Calculated properties

compound, space group, system, method, remark, result
Al2Si4O10(O2), P-1, hole transport, HSE06 + SOC, "The holes are so heavy that they may hop rather than move in bands, which the calculation assumes", "S (900 K, doping 1e+18 cm⁻³) 785 uV/K; S (900 K, doping 1e+19 cm⁻³) 586 uV/K; S (900 K, doping 1e+20 cm⁻³) 387 uV/K; S (900 K, doping 1e+21 cm⁻³) 180 uV/K"
BaGaAlSe4, P4/nbm, electrons, r2SCAN + SOC, -, "S (900 K, doping 1e+18 cm⁻³) -511 uV/K; S (900 K, doping 1e+19 cm⁻³) -316 uV/K; S (900 K, doping 1e+20 cm⁻³) -148 uV/K"
Ag2CdSiTe3S, Cm, hole transport, HSE06 + SOC, -, "S (900 K, doping 1e+18 cm⁻³) 664 uV/K; S (900 K, doping 1e+19 cm⁻³) 470 uV/K; S (900 K, doping 1e+20 cm⁻³) 279 uV/K; S (900 K, doping 1e+21 cm⁻³) 117 uV/K"
Ca(HSeO3)2·H2O, P-1, electrons, r2SCAN + SOC, -, "S (900 K, doping 1e+18 cm⁻³) -709 uV/K; S (900 K, doping 1e+19 cm⁻³) -510 uV/K; S (900 K, doping 1e+20 cm⁻³) -312 uV/K; S (900 K, doping 1e+21 cm⁻³) -117 uV/K"
CaGeF6, R-3, holes, HSE06 + SOC, "The holes are so heavy that they may hop rather than move in bands, which the calculation assumes", "S (900 K, doping 1e+18 cm⁻³) 977 uV/K; S (900 K, doping 1e+19 cm⁻³) 779 uV/K; S (900 K, doping 1e+20 cm⁻³) 581 uV/K; S (900 K, doping 1e+21 cm⁻³) 382 uV/K"
Ge2TeS2, Cc, negative charge carriers (e⁻), HSE06 + SOC, -, "S (900 K, doping 1e+18 cm⁻³) -724 uV/K; S (900 K, doping 1e+19 cm⁻³) -526 uV/K; S (900 K, doping 1e+20 cm⁻³) -329 uV/K; S (900 K, doping 1e+21 cm⁻³) -140 uV/K"
SnS2, R-3m, holes, r2SCAN + SOC, -, "S (900 K, doping 1e+18 cm⁻³) 863 uV/K; S (900 K, doping 1e+19 cm⁻³) 665 uV/K; S (900 K, doping 1e+20 cm⁻³) 467 uV/K; S (900 K, doping 1e+21 cm⁻³) 270 uV/K"
LiTaO3, P-1, negative charge carriers (e⁻), HSE06 + SOC, -, "S (900 K, doping 1e+18 cm⁻³) -847 uV/K; S (900 K, doping 1e+19 cm⁻³) -649 uV/K; S (900 K, doping 1e+20 cm⁻³) -450 uV/K; S (900 K, doping 1e+21 cm⁻³) -250 uV/K"
Ag2HgSiTe3Se, Cm, negative charge carriers (e⁻), r2SCAN + SOC, "The undoped crystal's own electrons and holes change the coefficient by 10 μV/K or more up to 10¹⁸ per cm³ at 600 K and up to 10¹⁹ at 900 K, and the second set's often at heavier doping and lower temperature too. Those values hang on the gap, and on giving electrons and holes the same relaxation time. r2SCAN usually makes a gap too narrow. HSE06 gives these bands a gap of 0.83 eV", "S (900 K, doping 1e+18 cm⁻³) -226 uV/K; S (900 K, doping 1e+19 cm⁻³) -332 uV/K; S (900 K, doping 1e+20 cm⁻³) -194 uV/K; S (900 K, doping 1e+21 cm⁻³) -60 uV/K"
Na2MgGeO4, Pc, hole transport, HSE06 + SOC, "The holes are so heavy that they may hop rather than move in bands, which the calculation assumes", "S (900 K, doping 1e+18 cm⁻³) 886 uV/K; S (900 K, doping 1e+19 cm⁻³) 688 uV/K; S (900 K, doping 1e+20 cm⁻³) 490 uV/K; S (900 K, doping 1e+21 cm⁻³) 292 uV/K"
LiInGeO4, Pnma, negative charge carriers (e⁻), HSE06 + SOC, -, "S (900 K, doping 1e+18 cm⁻³) -500 uV/K; S (900 K, doping 1e+19 cm⁻³) -305 uV/K; S (900 K, doping 1e+20 cm⁻³) -130 uV/K"
Sr6GaN5, P6_3/mcm, hole transport, r2SCAN + SOC, "The undoped crystal's own electrons and holes change the coefficient by 10 μV/K or more up to 10¹⁹ per cm³ at 600 K and up to 10²⁰ at 900 K, and the second set's often at heavier doping and lower temperature too. Those values, of which some even have their sign reversed, hang on the gap, and on giving electrons and holes the same relaxation time. r2SCAN usually makes a gap too narrow. HSE06 gives these bands a gap of 1.17 eV", "S (900 K, doping 1e+18 cm⁻³) -306 uV/K; S (900 K, doping 1e+19 cm⁻³) -227 uV/K; S (900 K, doping 1e+20 cm⁻³) 316 uV/K; S (900 K, doping 1e+21 cm⁻³) 188 uV/K"